We ran HSE06 ΔSCF on r²SCAN+rVV10 geometries on a C atom (in C2H4O; bonded to 3 H and C) of reacted MeCHO (inserted into a surface Si-O bond) on amorphous SiO2 surface at a coverage of 4.1 OH per nm² (surface concentration Γ = 0.69 nm⁻²) (remark: not checked against measurements; one small patch, and a learned potential made the glass; the surface is metastable, as it has a lower form; other products may be lower) and found that its core-level C 1s binding-energy shift (relative to C bonded to 3 H and C in gaseous MeCHO) is -1.01 eV.

We ran r²SCAN+rVV10 on a C atom (bonded to 3 H and C) of intact adsorbed acetic acid on bare a-InGaZnO4 (surface concentration Γ = 0.86 nm⁻²) (remark: one small patch, and a learned potential made the glass; at best metastable, as a reacted form is lower) and found that its shortest C–H bond length is 1.09 Å, its longest C–H bond length is 1.10 Å, its r(C-C) is 1.50 Å and its height along the surface normal, measured from the adsorbate-free slab's topmost heavy atom is 1.6 Å.

When the reaction RuCpEt(CO)2 → Ru(C5H5)Et(CO)* + CO (RuCpEt(CO)2 = dicarbonyl(cyclopentadienyl)(ethyl)ruthenium) at a full inhibitor layer of acetylacetone (enol) (bound by Hacac + NH2* → C5H7O2* + NH3; 3.4 per nm²) on amorphous Si3N4 with 4.3 NH2 and 4.3 NH per 100 Å² of surface (1.16 nm² periodic slab model) is calculated with HSE06-D3(BJ)//r²SCAN+rVV10 (remark: not checked against measurements; a structure isn't fully relaxed; from a constrained structure, not a true saddle; its edge-sharing tetrahedra may be unusually reactive; one patch of a glass that a learned potential made; the slab has a lower form), the ΔETS (vs. separated reactants) is 7.08 eV, the Ea from the adsorbed state is 7.74 eV and the ΔE‡ shift of the TS level by the inhibitor (inhibited − uninhibited, best site on each) is 5.75 eV.

When a vacancy of C next to a vacancy of Si in 3C-SiC (F-43m) (3C polytype, charge +1, spin 3/2, about C3v symmetry, nucleus: C with 4 Si at 1.88 to 1.89 Å, 2.92 Å from the atom with the most spin, mean of 3 alike) is calculated with HSE06 (remark: a state with opposed spins is lower; not HSE06's ground state), the isotropic ¹³C hyperfine coupling constant is 5.96 MHz, the b(¹³C) (where A∥ = a + 2b) is 1.54 MHz, the atomic spin population (Voronoi partitioning) is 0.041 electrons, the s-projected spin magnetization within the atom's PAW sphere is 0.003 electrons and the PAW-sphere p spin population of the atom is 0.023 electrons.

We ran optB88-vdW//rev-vdW-DF2 on the Ir(2,4-pentanedionate)3 surface species on (211)-oriented iridium (acac: acetylacetonate) (remark: the same calculation in rev-vdW-DF2 missed its lab check on binding energies) and found that its harmonic ΔG_ads at 200 °C, 10 Pa is -1.63 eV, its harmonic ΔG_ads at 300 °C, 10 Pa is -1.27 eV and its harmonic ΔG_ads at 400 °C, 10 Pa is -0.91 eV.

We ran r²SCAN+rVV10 on initially unpassivated copper (111) surface with oxygen adsorbed to an areal density of 9.1 atoms/nm² (in-plane supercell area: 0.66 nm2) (remark: a rebuilt layer, which a real surface needn't reach; from a provisional projection) and found that its average ICOHP of the intact Cu–Cu back bonds before surface modification, for a lifted surface Cu that binds 2 added O is -0.92 eV and its ⟨ICOHP⟩ of intact backbonds to Cu after modification (lifted surface Cu bound to 2 added O) is -0.38 eV.

We ran rev-vdW-DF2 on the elementary step Al(acac)(N(CH3)2)2* → Al(N(CH3)2)2* + acac* over Al3Sc(111) with mixed Al/Sc termination (acac: acetylacetonate) (remark: this method puts whole depositions too far uphill) and found that its surface reaction energy ΔE, each adsorbate in its own cell is -0.01 eV.

When interstitial H in amorphous In-Ga oxide (In:Ga = 2:1) (180-atom sample no. 4) is calculated with HISS (remark: a learned potential made the glass; the activation energy is too high, to judge by measurements), the long-range migration barrier from the lowest-energy site, charge state +1 is 1.21 eV.

We ran PBEsol on HSE06 geometries on a defect pair of a substitutional Pt dopant and a C interstitial defect (Pt_Si–C_i) in Si (charge -1, spin 1/2, about Cs symmetry, nucleus: Si with 4 Si at 2.34 to 2.36 Å, 3.24 Å from the atom with the most spin, mean of 2 alike) (remark: another electronic state than HSE06's) and found that its atomic spin population (Voronoi partitioning) is 0.004 electrons.

We ran transition-state theory on rev-vdW-DF2//r²SCAN+rVV10 on the reaction [C4H9S]* + Hf(NO3)4 → NO3* + [C4H9S]Hf(NO3)3 at a full inhibitor layer of butanethiol (bound by BuSH → C4H9S* + ½ H2; 5.7 per nm²), less one molecule per cell, on pristine Ru(0001) (1.57 nm² supercell, gas pressure 10 Pa) (remark: not checked against measurements; from a constrained structure, not a true saddle; the adsorbed precursor is ionized, so this holds only at about one per cell; the top may be a constrained point on the way into the layer; with estimated vibrations) and found that its log10 of the rate constant from the adsorbed state in s⁻¹ at 250 °C is 0.5.

When the band of the O-H stretch of hydrogen-bonded OH bonded to two Hf (the lower in wavenumber of 2 such; one mode per cell) at the reacting site after the step O-H* + HfCl4 → O-HfCl3* + HCl on hydroxylated (001)-oriented monoclinic HfO2 surface with 7.6 × 10¹⁴ bridging OH/cm² (slab model with a cell area of 1.1 nm²) is calculated with rev-vdW-DF2 (remark: such values missed their lab check in r2SCAN+rVV10; the product may have lower forms), the harmonic wavenumber is 2848 cm-1.

When the aqueous equilibrium [SiF2(OH)3]⁻ ⇌ [SiO2F2]²⁻ + H2O + H⁺ is calculated with r²SCAN-D4/SMD//B3LYP-D4 with 12 explicit outer waters (remark: the same calculation in ωB97M-V/SMD missed its lab check; the method's mean absolute error on like measurements is 2.6 log units), the acid dissociation constant (pKa) at 25 °C is 7.9.

When a vanadium substitutional on Ti in anatase (TiO2) (minimum-energy configuration at every charge state) is calculated with HSE06 (remark: the supercell may bias an open shell's anisotropy; not checked against measurements), the lowest eigenvalue of the elastic dipole tensor in charge state -1, with the Fermi level at the VBM (positive for lattice expansion) is -0.1 eV, the middle eigenvalue of the elastic dipole tensor, charge state -1, EF at the valence band maximum (positive for lattice expansion) is 3.1 eV and the highest principal component of the elastic dipole tensor, P_max (charge state -1, Fermi level at the valence band maximum, positive for expansion of the host) is 6.4 eV.

We ran ωB97M-V//ωB97X-D3(BJ) on gaseous SiCl(NH2)3 (name: triaminochlorosilane) and found that its ΔE for cation relaxation from the neutral equilibrium structure is -0.56 eV.

We ran r2SCAN on an In atom (bonded to 5 O at 2.06 to 2.15 Å) in amorphous In-Ga mixed oxide with a molar In-to-Ga ratio of 1:1 (quenched structure 1, no defects) (remark: such values missed their lab check, which had only other elements; a learned potential made the glass) and found that its ¹¹⁵In nuclear quadrupole coupling constant (C_Q) is 260 MHz and its EFG asymmetry parameter η is 0.66.

We ran transition-state theory on r²SCAN+rVV10 on the reaction Mo(C6H6)2 → Mo(C6H6)* + C6H6* at a full inhibitor layer of acetic acid (bound by AcOH → C2H3O2* + ½ H2; 7.4 per nm²), less one molecule per cell, on pristine W(110) (1.48 nm² supercell, gas pressure 10 Pa) (remark: not checked against measurements; a lower path may exist; a surface atom is drawn up, over an unknown barrier; from a constrained structure, not a true saddle; the inhibitors move aside, over an unknown barrier; with estimated vibrations) and found that its log10(A / s⁻¹) for the reaction from the adsorbed state at 250 °C is 11.0 and its log10 of the rate constant from the adsorbed state in s⁻¹ at 250 °C is -72.1.